Calculated properties

DFT-HSE06 run on In₅Te₆ (C2/m), -4.5% biaxial strain parallel to (010) finished: density of states N(E) averaged over approximately EF ± 0.4 eV = 0.249 states/eV per atom, strain energy per atom = 27.19 meV atom⁻¹, average in-plane normal stress (+ tensile, − compressive) = -3.414 GPa
DFT-r2SCAN run on Ca₅O₄Se (C2/m) (remark: doubtful) finished: reciprocal of the direction-averaged inverse hole effective mass = 0.596 m_e